Computed values

ionizing electron–NbF5(NH3) collision producing NbF5 + NH3⁺ + 2e in the gas phase by r²SCAN-D4//ωB97X-D3(BJ) (remark: not checked against measurements) => 0 K thermochemical threshold energy 11.09 eV
heavily boron-doped silicon (Fd-3m, 3.12% of sites substituted, 1.5×10²¹ cm⁻³), without spin-orbit coupling, periodic arrangement of neutral dopant atoms, undoped bulk r2SCAN cell dimensions by LAK on r²SCAN geometries (remark: not checked against measurements) => energy of the VBM above the Fermi level for the undoped host at the same hole concentration, assuming rigid bands 0.392 eV, DOS at the Fermi level in the rigid-band approximation (undoped host, same hole density) 6.4e+21 per eV per cm³
scission of SiF3CH3* into SiF2CH3* and F* on Si-terminated MnP-type RhSi(011) (cell axes ordered b < a < c) by r²SCAN+rVV10//rev-vdW-DF2 (remark: not checked against measurements) => ΔE_r (each adsorbed species calculated separately) -0.82 eV
amorphous InGaZnO4 (a-InGaZnO4), O atom (bonded to 2 Ga and 1 Zn; 3.53 Å from the defect) at an O vacancy holding two H (charge +2; as one H on metal and a hydroxyl; the missing O was bonded to 1 In and 2 Ga; nearest metals Ga at 1.9 Å, Ga at 2.1 Å, In at 2.3 Å, Zn at 2.9 Å and Zn at 3.1 Å) by LAK on r²SCAN geometries (remark: such values missed their lab check; a learned potential made the glass; includes a lasting rearrangement of the glass) => C_Q (e²qQ/h) of ¹⁷O 4.12 MHz
F absorbed interstitially just under the (0001) surface of Ru, F: 1.7 at./nm², strongest-binding site 2.15–4.3 Å deep by r²SCAN+rVV10 on rescaled rev-vdW-DF2 geometries (remark: the same calculation in rev-vdW-DF2 missed its lab check on pure metals) => F absorption energy relative to gas-phase HF − ½ H2 (negative = exothermic) 5.88 eV, energy difference ΔE with respect to F at the surface adsorption site 6.45 eV
6R-CaGe2 (R-3m), r2SCAN structure by HSE06 + Boltzmann transport with a constant mean free path (remark: not checked against measurements) => orbital contribution to the transverse MR ratio (3-axis avg., B·λ = 100 T·nm) 2.5 %, orbital contribution to the transverse MR ratio (3-axis avg., B·λ = 1000 T·nm) 120 %, orbital Δρ/ρ (B ∥ I, three-axis average, Bℓ = 100 T nm) 0.72 %, orbital Δρ/ρ (B ∥ I, three-axis average, Bℓ = 1000 T nm) 15 %
diamond cubic silicon (Fd-3m), substitutional Ti dopant, neutral, defect concentration 1 × 10²⁰ cm⁻³ by PBEsol (partly with r²SCAN force constants) + T-matrix and Boltzmann transport (remark: the same calculation in r2SCAN missed its lab check; from a small supercell, whose images affect the defect strongly) => LTC at 300 K with the defect modelled solely by its mass difference ΔM 112 W/m-K, κ_lat at 300 K with the defect modeled as a pure force-constant perturbation 59.9 W/m-K
rutile TiO2, (110) film clamped to the lattice of MoO2, space group Imma by DFT-PBEsol (remark: not checked against measurements) => strain energy referenced to the fully relaxed, stress-free cell 152.2 meV per formula unit, average in-plane stress σ_avg (> 0 for tension) -8.8 GPa, in-plane strain imposed via the basal lattice parameter (positive = tensile) 5.49 %, in-plane misfit strain from the c lattice constant (tensile positive) -5.65 %
polar orthorhombic (Pca21) HfO2 with 6.25% Si on the cation sites, the dopants filling adjacent cation planes in turn, normal to the b axis, at zero stress, Hf30Si2O64 supercell without domain walls, tensor axes: 1 long axis, 3 along P (P = 0 in fluorite) by DFT-HSE06 (remark: not checked against measurements; the polar phase is strongly distorted; linear only in small strains) => film piezoelectric modulus d33,f under substrate clamping, along c -3.19 pm/V
amorphous indium gallium zinc oxide with an atomic ratio of In:Ga:Zn = 3:1:1, O atom (bonded to 2 In and 1 Ga; 2.81 Å from the defect) at an O vacancy (charge +2; the missing O was bonded to 3 In; nearest metals In at 2.6 Å, In at 2.6 Å, In at 2.7 Å, In at 3.1 Å and In at 3.5 Å) by DFT-r2SCAN (remark: not checked against measurements; a learned potential made the glass; without the cell's charged background, about 0.2 eV higher per unit of positive charge; with the core hole its sign may differ) => O 1s binding energy shift without final-state effects, relative to the O average in the defect-free film -0.08 eV, initial-state O 1s core-level binding energy shift relative to the same atom in the defect-free structure 0.37 eV
bare NiAl(110) surface, C atom (in CO; bonded to O, and to Ni of the surface) of reacted CO2 (split into O (on Al and Ni) and CO (on Ni)), surface coverage 1.08 nm⁻² by PBEsol ΔSCF on r²SCAN+rVV10 geometries (remark: its lab check passed, but had no case like this; other products may be lower) => E_B(C 1s) (E_F = 0, calibrated to one experimental line) 286.21 eV
monoclinic (P21/c) ZrO2 with Al on 6.25% of the cation sites and compensating vacancies on 1.56% of the O sites, clamped to the polar phase's (111) plane at +2% biaxial strain, in its own lowest orientation, one quasi-random Zr30Al2O63 cell by r²SCAN+rVV10 (remark: not checked against measurements; the polar phase is strongly distorted) => total energy relative to the ferroelectric orthorhombic (Pca2_1) film 12.9 meV per formula unit
near-interface O vacancy with F incorporated in an amorphous Al2O3/bixbyite In2O3(001) stack, at a depth of 0.0 Å from interface 1 in bixbyite In2O3 by DFT-r2SCAN (remark: one site in one model; not checked against measurements) => binding energy (positive if bound) relative to interstitial F 7.2 Å into the bixbyite In2O3 (Fermi level at the VBM of bixbyite In2O3) 3.14 eV, binding energy (positive if bound) relative to interstitial F 7.2 Å into the bixbyite In2O3 (Fermi level at mid-gap of bixbyite In2O3) 4.25 eV, binding energy (positive if bound) relative to interstitial F 7.2 Å into the bixbyite In2O3 (Fermi level at the CBM of bixbyite In2O3) 3.88 eV
a-HfO2 slab with 6.7 surface OH per nm², reaction O-H* + Hf(OtBu)4 → O-Hf(OtBu)3* + tBuOH (Hf(OtBu)4 = tetrakis(tert-butoxo)hafnium) at a full inhibitor layer of aniline (bound by aniline + OH* → C6H6N* + H2O; 4.2 per nm²), less one molecule per cell,, supercell area 1.19 nm², p_gas = 10 Pa by transition-state theory on optB88-vdW//r²SCAN+rVV10 (remark: not checked against measurements; a surface atom is drawn up, over an unknown barrier; an unconfirmed saddle; crowded by its periodic images; one patch of a glass that a learned potential made; with estimated vibrations) => log10 of the net rate per site in s⁻¹ at 150 °C, for this reaction in the absence of competing ones -5.9, log10 of the net rate per site in s⁻¹ at 250 °C, for this reaction in the absence of competing ones -5.4, log10 of the net rate per site in s⁻¹ at 350 °C, for this reaction in the absence of competing ones -5.4
amorphous indium gallium zinc oxide with an atomic ratio of In:Ga:Zn = 2:1:2, Zn atom (bonded to 4 O; 3.27 Å from the defect) at an O vacancy holding one H (charge -1; as H on metal; the missing O was bonded to 1 In, 1 Ga and 1 Zn; nearest metals Ga at 1.8 Å, Zn at 2.0 Å, In at 2.5 Å, Zn at 3.0 Å and Zn at 3.3 Å) by HSE06 on r²SCAN geometries (remark: such values missed their lab check; a learned potential made the glass; it may ionize in a larger cell; metals trap two of the electrons, and in HSE06 such forms are almost never as stable as charge +1; includes a lasting rearrangement of the glass) => ⁶⁷Zn NMR quadrupolar coupling parameter C_Q 12.9 MHz
BaIr2Si2 (P21/c), relaxed using the r2SCAN functional, b the shortest axis and a the longest by r²SCAN with spin–orbit coupling => ρ×λ figure of merit (constant mean free path, from the isotropic average of the conductivity tensor) 40.0 ×10⁻¹⁶ Ω m²